Computed values

PET-OMat-S (machine-learned potential) run on NiFeCaAs2 in I-4m2, tetragonal (remark: not the ground state) finished: C44 = 43.37 GPa, ν_VRH = 0.262, speed of sound (longitudinal, polycrystalline) = 4.545 km s⁻¹, polycrystalline shear wave velocity = 2.583 km s⁻¹, Debye temperature from elastic constants = 333.4 K
TASK run on (010)-oriented Cd2Tl3I7 surface in Pbam, orthorhombic, 14.7 Å thick finished: E_vac − E_VBM = 6.13 eV